Simulation summary

At the LAK on r2SCAN geometries level, an In atom (bonded to 6 O at 2.04 to 2.43 Å) in melt-quenched amorphous InGaZnO4 (quench rate 3 K/ps) (defect-free quenched configuration #5) (remark: such values missed their lab check, which had only other elements; a learned potential made the glass) shows a ¹¹⁵In C_Q of -288 MHz. At the r²SCAN level, an In atom (bonded to 6 O; 3.11 Å from the defect) at interstitial H (charge +1; as a hydroxyl; nearest metals In at 2.5 Å, In at 2.6 Å, In at 2.7 Å, In at 2.9 Å and In at 3.1 Å) in amorphous In-Ga-Zn oxide (In:Ga:Zn = 10:1:1) (remark: such values missed their lab check, which had only other elements; a learned potential made the glass; includes a lasting rearrangement of the glass) shows a ¹¹⁵In C_Q of -211 MHz and a quadrupole asymmetry parameter η of 0.67. At the r²SCAN level, an In atom (bonded to 5 O; 2.64 Å from the defect) at interstitial H (charge -1; as H on metal; nearest metals In at 1.8 Å, In at 2.0 Å, Ga at 2.1 Å, In at 2.6 Å and In at 3.5 Å) in amorphous In-Ga-Zn oxide (In:Ga:Zn = 4:2:3) (remark: such values missed their lab check, which had only other elements; a learned potential made the glass; usually not the lowest form at this charge) shows a ¹¹⁵In C_Q of 133 MHz and a quadrupole asymmetry parameter η of 0.14. According to r²SCAN, an In atom (bonded to 6 O; 3.84 Å from the defect) at an O vacancy (charge 0; the missing O was bonded to 1 In and 2 Ga; nearest metals Ga at 1.6 Å, Ga at 1.9 Å, In at 2.0 Å, Ga at 3.2 Å and In at 3.2 Å) in amorphous indium gallium oxide with an atomic In:Ga ratio of 3:1 (remark: such values missed their lab check, which had only other elements; a learned potential made the glass) has a ¹¹⁵In C_Q of -187 MHz and a quadrupole asymmetry parameter η of 0.78. At the LAK on r2SCAN geometries level, an In atom (bonded to 5 O; 2.71 Å from the defect) at an O vacancy (charge 0; the missing O was bonded to 4 In; nearest metals In at 1.6 Å, In at 2.1 Å, In at 2.1 Å and In at 2.7 Å) in amorphous In2O3 (remark: such values missed their lab check, which had only other elements; a learned potential made the glass; it may ionize in a larger cell) shows a ¹¹⁵In C_Q of 338 MHz. At the LAK on r2SCAN geometries level, an In atom (bonded to 6 O; 3.87 Å from the defect) at interstitial H (charge -1; as a hydroxyl; nearest metals Ga at 2.4 Å, In at 2.6 Å, Zn at 2.7 Å, In at 2.7 Å and In at 2.9 Å) in amorphous In-Ga-Zn-O (In:Ga:Zn = 3:1:2) (remark: such values missed their lab check, which had only other elements; a learned potential made the glass; metals trap two of the electrons, and in HSE06 such forms are almost never as stable as charge +1; includes a lasting rearrangement of the glass) shows a ¹¹⁵In C_Q of -196 MHz. According to LAK on r2SCAN geometries, an In atom (bonded to 4 O and 1 H; to 6 O without the defect; 1.82 Å from the defect) at an O vacancy holding one H (charge -1; as H on metal; the missing O was bonded to 3 In and 1 Zn; nearest metals Ga at 1.6 Å, In at 1.7 Å, In at 2.4 Å, Zn at 3.0 Å and In at 3.6 Å) in amorphous In-Ga-Zn oxide (In:Ga:Zn = 2:1:1) (remark: such values missed their lab check, which had only other elements; a learned potential made the glass; metals trap two of the electrons, and in HSE06 such forms are almost never as stable as charge +1) has a ¹¹⁵In C_Q of -136 MHz. At the HSE06 on r2SCAN geometries level, an In atom (bonded to 5 O; 3.98 Å from the defect) (the lower in coupling of 2 such) at an O vacancy (charge 0; the missing O was bonded to 2 In and 1 Ga; nearest metals In at 1.6 Å, In at 1.8 Å, Ga at 2.8 Å, In at 3.2 Å and In at 3.9 Å) in amorphous In-Ga-Zn oxide (In:Ga:Zn = 4:1:1) (remark: such values missed their lab check, which had only other elements; a learned potential made the glass; includes a lasting rearrangement of the glass; the sign means little, as η is near 1) shows a ¹¹⁵In C_Q of -325 MHz.